With optB88-vdW//r2SCAN+rVV10, we obtain for tricarbonyl(trimethylenemethane)ruthenium adsorbed on a full inhibitor layer of ethanol (bound by EtOH → C2H5O* + ½ H2; 5.7 per nm²), less one molecule per cell, on clean Ru(0001) (1.57 nm² cell) (remark: not checked against measurements; it binds more strongly between the inhibitors) an E$_{ads}$ of the molecule (negative = bound) of -0.53 eV.

Calculations on a Ga atom (with a share of the trapped electrons; neighbours O at 1.87, 1.91 and 1.96 Å; nearest metal Zn at 2.61 Å; 1.46 Å from the defect) at an O vacancy (charge 0; the missing O was bonded to 1 In, 1 Ga and 1 Zn; nearest metals Ga at 1.5 Å, Zn at 1.7 Å, In at 2.1 Å, Ga at 2.8 Å and Ga at 3.3 Å) in amorphous InGaZnO4 of low density (5.53 g/cm³) with HSE06 on r2SCAN geometries (remark: such values missed their lab check; a learned potential made the glass) yield a ⁷¹Ga quadrupole coupling constant (C_Q) of -18.7 MHz and an asymmetry parameter η of the electric field gradient tensor of 0.52.

Calculations on atomic Cl adsorbed on a free monolayer of MoS2, with one top S in 16 missing (coverage 0.72 per nm²) with r2SCAN+rVV10 yield a q$_{ads}$ (Bader, net) of -0.54 e, a vacuum-level change caused by the adsorbate of -0.05 eV and an adsorbate spin magnetic moment from Hirshfeld partitioning (absolute value) of 0.10 Bohr magnetons.

With r2SCAN+rVV10, we obtain for the reaction Hf(OiPr)4 → Hf(OiPr)3* + OiPr* (Hf(OiPr)4 = tetraisopropoxohafnium) on a-TiO$_2$ slab with 4.1 surface OH per nm² (1.46 nm² cell) (remark: this method missed its lab check on barriers; a lower path may exist; one patch of a glass that a learned potential made) a surface reaction barrier starting from the adsorbed state of 0.85 eV and a transition-state energy relative to the separated reactants of -2.18 eV.

Calculations on a recoiling Al atom in Al2O3 (corundum structure, bonded to 6 O, 190-atom cell at 0 K, kicked about 3° off the line of one of its bonds, away from that neighbour, 14° from pointing at a bonded neighbour, 61° from the c axis, on a line that passes 0.5 Å from the O atom 1.9 Å ahead, one trajectory after a recoil of 29.7 eV) with RPBE on r2SCAN geometries (remark: not checked against measurements) yield a stored energy of the relaxed damage of 10.89 eV.

With ωB97M-V//ωB97X-D3(BJ), we obtain for the reactant complex of the gas-phase ligand exchange Rh(C2H4)2Cp + AlCl3 → Rh(C2H4)2Cl + AlCpCl2 (singlet) (remark: not checked against measurements) a ΔH(298 K) relative to separated reactants of -114.5 kJ mol⁻¹.

Calculations on CHCHO(ads) → HCO(ads) + CH(ads) on Mo(110) with harmonic transition-state theory on optB88-vdW//rev-vdW-DF2 (remark: the same calculation in rev-vdW-DF2 missed its lab check on barriers) yield a log10 k$_f$(200 °C) in s⁻¹ of 5.7, a log10 k$_f$(300 °C) in s⁻¹ of 7.0, a log10 k$_f$(400 °C) in s⁻¹ of 7.9 and a log10 of the reverse rate constant in s⁻¹ at 300 °C, per site at unit coverages of 1.6.

With ωB97M-V//ωB97X-D3(BJ), we obtain for the gas-phase dissociation allyl⁺ → CH2CHCH⁺ (rearranged) + H (parent molecule: allyl radical) (remark: not checked against measurements) a ΔE of dissociation at 0 K of 3.81 eV.

With r2SCAN meta-GGA, we obtain for H interstitial in amorphous In-Ga-O (In:Ga = 1:2) (charge -1, with H bonded to Ga at 1.81 Å, In at 1.87 Å, and 2.43 Å from the nearest O) (remark: a learned potential made the glass; this method's wavenumbers just missed their lab check) a maximum harmonic vibrational wavenumber of H of 1585 cm⁻¹ and a net Bader charge of H of -0.48 e.

Calculations on gaseous MoSF2⁻ (quartet, anion of: difluorosulfidomolybdenum) with ωB97X-D3(BJ) yield a zero-point vibrational energy (ZPVE) of 0.131 eV.

Calculations on SiCl(CH3)3 + AlCl3 → SiCl2(CH3)2 + Al(CH3)Cl2 (gas-phase ligand exchange) with ωB97X-D3(BJ) yield a reaction entropy ΔS$_r$ (298 K, 1 bar) of 20.6 J/(mol K) and a vibrational zero-point term in Δ$_r$H of -2.4 kJ mol⁻¹.

Calculations on vacancy-mediated migration of Mo in Cu (space group Fm-3m) (on Cu's site, paired with a vacancy of Cu) with optB86b-vdW on r2SCAN geometries (remark: not checked against measurements) yield a migration barrier in all three dimensions of 0.90 eV, a highest saddle-point energy for solute jumps, relative to the most stable solute–vacancy pair of 0.90 eV and a binding energy of the solute–vacancy pair (positive values mean binding) of 0.04 eV.

Calculations on gaseous NiCp2⁺ (doublet, cation of: bis(cyclopentadienyl)nickel) with ωB97X-D3(BJ) (remark: a structure keeps a stray imaginary mode) yield a zero-point vibrational energy (ZPVE) of 4.608 eV.

With ωB97M(2)//PBE0-D3(BJ), we obtain for the gas-phase reaction AlCl2F → AlCl2 + F (remark: not checked against measurements) a ΔH$_{rxn}$ at 298 K of 634.7 kJ mol⁻¹.

With ωB97X-D3(BJ), we obtain for gaseous HfF(OH)2⁺ (singlet, cation of: fluorodihydroxohafnium) a Hirshfeld charge q(Hf) of 1.39 e, a Hirshfeld charge q(F) of -0.21 e and a Hirshfeld partial charge of each hydroxide ligand of -0.09 e.

With B2GP-PLYP-D3(BJ)//ωB97X-D3(BJ), we obtain for the gas-phase EI fragmentation pathway COI$_2$ + e⁻ → CI$_2$ + O⁺ + 2e⁻ (remark: not checked against measurements) a thermochemical onset at 0 K of 20.99 eV.